Crystal & Space group & Case & Functional & Remark & Result \\
\hline
Hf5PbSe8 & C2/m & - & r²SCAN & - & N(E) within ~0.4 eV of E_F 0.427 states/eV per atom \\
PbGe11Si2 & R3m, no. 160 & - & r²SCAN & - & N(E) within ~0.4 eV of E_F 0.087 states/eV per atom \\
Sn2Cu5S7 & C2 & +2.4% biaxial strain in the (100) plane & v2-sregTM & - & N(E) within ~0.4 eV of E_F 0.410 states/eV per atom \\
intermetallic La6HfSc2 & C2/m, no. 12 & - & GGA-PBEsol & - & N(E) within ~0.4 eV of E_F 1.488 states/eV per atom \\
BaSr2RuSb2O6 & P3m1, no. 156 & under biaxial strain of +1% in the (0001) plane & LAK & - & N(E) within ~0.4 eV of E_F 0.293 states/eV per atom \\
intermetallic LiNbIrAl & P4_222, no. 93 & - & GGA-PBEsol & - & N(E) within ~0.4 eV of E_F 0.506 states/eV per atom; ΔE relative to the F-43m configuration 362.0 meV atom⁻¹ \\
intermetallic LaFe4Al8 & I4/mmm, no. 139 & under an applied pressure of 5 GPa & WC & - & N(E) within ~0.4 eV of E_F 0.617 states/eV per atom; spin polarisation near the Fermi level -29.60 %; largest atomic spin magnetic moment 1.450 Bohr magnetons \\
intermetallic Cr2NiAg & P4/mmm, no. 123 & - & r²SCAN & - & N(E) within ~0.4 eV of E_F 1.097 states/eV per atom; polycrystalline shear modulus in the Voigt-Reuss-Hill approximation 53.61 GPa; aggregate Young's modulus Y (VRH) 138.3 GPa; frequency of the highest optical mode at Γ in the computed cell 237.7 cm^-1; largest atomic spin magnetic moment 3.453 Bohr magnetons; orbital moment of the most magnetic element -0.005 Bohr magnetons \\
ZnTi2O4 & Cmcm & - & GGA-PBEsol & - & N(E) within ~0.4 eV of E_F 0.403 states/eV per atom \\
Pb2NbIrO6 (lead niobium iridium oxide) & P4/mmm, no. 123 & P4/mmm ordering, 33% unlike pairs & HLE17 & - & N(E) within ~0.4 eV of E_F 0.233 states/eV per atom \\
intermetallic CoAlPb & Pnma, no. 62 & - & r²SCAN & - & N(E) within ~0.4 eV of E_F 0.601 states/eV per atom \\
intermetallic LaAu2 & Cmmm, no. 65 & - & WC & - & N(E) within ~0.4 eV of E_F 0.719 states/eV per atom \\
InB2N2P & P3m1, no. 156 & - & GGA-PBEsol & - & N(E) within ~0.4 eV of E_F 0.053 states/eV per atom \\
Ga5AlN2As4 & Cm & - & GGA-PBEsol & - & N(E) within ~0.4 eV of E_F 0.043 states/eV per atom \\
intermetallic Nb8Ru3Cu5 & P4mm, no. 99 & - & HSE & - & N(E) within ~0.4 eV of E_F 0.465 states/eV per atom \\
intermetallic Nb8CuNi3 & C2/m, no. 12 & - & r²SCAN & - & N(E) within ~0.4 eV of E_F 0.769 states/eV per atom; polycrystalline shear modulus in the Voigt-Reuss-Hill approximation 67.54 GPa; aggregate Young's modulus Y (VRH) 180.8 GPa; Poisson's ratio (Voigt–Reuss–Hill average) 0.338; longitudinal sound velocity v_l (polycrystalline) 5.609 km/s; polycrystalline transverse sound velocity 2.773 km/s \\
intermetallic Fe2ZnAl & I4/mmm, no. 139 & treated as non-magnetic & WC & - & N(E) within ~0.4 eV of E_F 1.540 states/eV per atom \\
FeNi7B4 & Cmm2 & +4.5% shear strain between [001] and [010] & OFR2 & - & N(E) within ~0.4 eV of E_F 0.680 states/eV per atom; spin polarisation near the Fermi level -12.83 %; largest atomic spin magnetic moment 1.939 Bohr magnetons \\
In5AlP2As4 & P4mm & - & MS-B86bl & - & N(E) within ~0.4 eV of E_F 0.427 states/eV per atom \\
intermetallic WCr10 & C2/m, no. 12 & under biaxial strain of +1% in the (010) plane & r2SCAN-L & - & N(E) within ~0.4 eV of E_F 0.774 states/eV per atom \\
Nb2WSi3C6 & P3m1 & +6.75% shear strain between [11-20] and [0001] & GGA-PBEsol & doubtful: the average over energy may be far from the value at the Fermi level itself, and can even change the other way & N(E) within ~0.4 eV of E_F 0.365 states/eV per atom \\
MnCo4Te6 (manganese cobalt telluride) & R-3, no. 148 & under biaxial strain of -2% in the (0001) plane & HSE & not the ground state & N(E) within ~0.4 eV of E_F 0.298 states/eV per atom; spin polarisation near the Fermi level 57.00 %; largest atomic spin magnetic moment 4.260 Bohr magnetons \\
Ge3Sc2Se2Te4 & R3m, no. 160 & - & DFT-LDA & - & N(E) within ~0.4 eV of E_F 0.226 states/eV per atom \\
MgTi2O4 spinel & Fd-3m, no. 227 & under biaxial strain of -3.6% in the (111) plane & DFT-LDA & - & N(E) within ~0.4 eV of E_F 0.571 states/eV per atom \\